Crystal  Case  Method  Remark  Result
gas-phase ion-pair formation e⁻ + Te(NH2)(OtBu) → Te(NH2)⁻ + OtBu⁺ (rearranged) + e⁻  -  B2GP-PLYP-D3(BJ)//ωB97X-D3(BJ)  not checked against measurements  thermochemical reaction threshold ΔE(0 K) 6.74 eV
zinc-blende gallium monoarsenide  osmium at the gallium position, charge 0, spin 1/2, about C3v symmetry, nucleus: Ga with 4 As at 2.45 Å, 8.09 Å from the atom with the most spin, mean of 3 alike  PBEsol on HSE06 geometries  sensitive to the k-mesh; the isotropic part lacks core polarization  A_iso(⁶⁹Ga) 46.9 MHz; dipolar hyperfine coupling T(⁶⁹Ga) (A∥ = A_iso + 2T) 0.92 MHz